Crystal, Case, Theory, Remark, Result
aqueous [Sc(H3SiO4)(OH)(H2O)4]⁺, "octahedral, singlet, ligand bound by 1 O, protonated at O ×3; ligand, in any protonation state: silicate", B3LYP-D4/C-PCM with no outer waters, a structure keeps a stray imaginary mode, Sc–O bond distance to the ligand 1.985 Å; r(Sc-OH) 1.944 Å; shortest Sc–OH2 bond length 2.205 Å; maximum Sc–O(water) bond length 2.262 Å
interstitial O near the interface of amorphous HfO2 on amorphous In3GaZn2O8, "4.3 Å into the amorphous In3GaZn2O8 from interface 2, bonded to 1 In + 2 O at charge +2, bonded to 3 In + 1 Zn at charge -2, Fermi level at the VBM of amorphous In3GaZn2O8, against O2 molecules", DFT-r2SCAN, one site in one model; its depth differs with its charge; not checked against measurements, defect formation energy E_f for q = +1 1.44 eV
cubic aluminum arsenide, "diffusion of interstitial Mg, path: the lowest for long-range travel, charge +2", DFT-PBEsol, not checked against measurements, "lowest principal value of the migration dipole tensor, P_saddle − ⟨P_ground⟩ with the ground state averaged over its orientations (positive when it dilates the lattice) -2.0 eV; ΔP_2 (ΔP_1 ≤ ΔP_2 ≤ ΔP_3), principal values of the saddle-point elastic dipole minus the orientation-averaged ground-state dipole, positive = expansive 2.8 eV; largest principal value of the saddle-point elastic dipole tensor relative to the orientationally averaged ground-state dipole tensor (positive for lattice expansion) 2.8 eV"
amorphous Ga-Zn oxide (Ga:Zn = 2:1), "O atom (bonded to 1 Ga and 3 Zn at 1.81 to 2.46 Å), defect-free, quenched sample 7", LAK on r²SCAN geometries, such values missed their lab check; a learned potential made the glass, C_Q (e²qQ/h) of ¹⁷O 3.58 MHz